Sc3Hf2ZrRu3Ir3 in Imm2 by PET-OMat-S (machine-learned potential) → cell volume per atom 17.0 A^3/atom